First-principles data

RPBE//rev-vdW-DF2 run on Ti(CH3)Br3* decomposition to TiBr3* + CH3* on an Al-terminated γ-TiAl(110) slab (remark: this method puts whole depositions too far uphill; may include the slab's own magnetism) finished: reaction energy relative to isolated adsorbed species, without coadsorbate interactions = 0.06 eV
DFT (r2SCAN) run on interstitial F at the metastable form of the coincidence interface of Al3Sc(111) with N-terminated wurtzite AlN(000-1), one solute atom per 1.16 nm², matched at 4:13 surface cells, rotated by 13.9°, AlN strained by 3.2% and 3.2% (remark: not checked against measurements; an idealized interface, with no sites tried inside the AlN; the clean interface may be only metastable; the conductor would break within itself first; the fracture surfaces are metastable; includes a transfer of charge that parted faces wouldn't have) finished: ΔE_FS of an interstitial solute, bulk Al3Sc site to AlN fracture surface (negative if bound) = -0.36 eV
r²SCAN+rVV10//rev-vdW-DF2 run on surface reaction cyclo[C(C(CH)(CH2))CCHC(CH2)CHCH](a) → cyclo[C(C(C)(CH2))CCHC(CH2)CHCH](a) + H(a) on the Ru(10-15) facet (remark: not checked against measurements) finished: reaction energy relative to isolated adsorbed species, without coadsorbate interactions = -0.20 eV
HSE06-D3(BJ)//r²SCAN+rVV10 run on hydroxylated monoclinic HfO2(-111) with 2.3×10¹⁴ cm⁻² terminal and 2.3×10¹⁴ cm⁻² bridging OH groups, reaction O-H* + HfCp(NMe2)3 → O-Hf(C5H5)(NMe2)2* + HNMe2 (first ligand exchange), 1.31 nm² supercell (remark: not checked against measurements; includes a rearrangement after desorption; other bonds change too) finished: energy of desorption of the gaseous product = -0.26 eV